DFT results

Within PET-OMat-S (machine-learned potential), HfZr2N3 (I4/mmm) is found to have an elastic constant C44 of 100.7 GPa, a Poisson's ratio (Hill average) of 0.270, a longitudinal speed of sound in a polycrystal of 6.669 km/s, a transverse speed of sound in a polycrystal of 3.742 km/s and an elastic Debye temperature of 541.8 K.

Ga3P2Sb (I-4m2) was studied in PET-OMAD-S (machine-learned potential), where its elastic constant C44 equals 45.97 GPa, its Poisson's ratio (Hill average) equals 0.269, its Vickers hardness (empirical estimate) equals 5.414 GPa, its longitudinal speed of sound in a polycrystal equals 4.858 km/s, its transverse speed of sound in a polycrystal equals 2.732 km/s and its elastic Debye temperature equals 319.9 K.

Within SevenNet-l3i5 (machine-learned potential), LiBiO2 (P63/mmc) is found to have an elastic constant C44 of 3.24 GPa.

Within PBE, SnCSi6 (P-42m) (remark: doubtful) is found to have an elastic constant C44 of 43.21 GPa, a Poisson's ratio (Hill average) of 0.284, a Vickers hardness (empirical estimate) of 6.890 GPa, a longitudinal speed of sound in a polycrystal of 6.797 km/s, a transverse speed of sound in a polycrystal of 3.735 km/s and an elastic Debye temperature of 464.6 K.